Simulation summary

With DFT-r2SCAN, we obtain for Pd3AgH4 in Fm-3m a formation energy of -0.05 eV/atom.
With DFT-r2SCAN, we obtain for Fe5GaGe2 in I4/mmm a formation energy of 0.01 eV/atom.
With DFT-r2SCAN, we obtain for Fe2Ru3RhSn2 in I-42d a formation energy of -0.20 eV/atom.
Calculations on Mg2Sb2O7 in Fd-3m with DFT-r2SCAN yield a formation energy of -2.00 eV/atom.
With r2SCAN+rVV10, we obtain for CrMnAsF in P2/m a formation energy of -1.21 eV/atom.
With r2SCAN+rVV10, we obtain for LaBiRuO5 in C2/m a formation energy of -2.07 eV/atom.
With r2SCAN+rVV10, we obtain for InZrSbO6 in P2_1 a formation energy of -2.43 eV/atom.
With DFT-r2SCAN, we obtain for LaAg2InO4 in P-1 (non-spin-polarized) a formation energy of -1.75 eV/atom.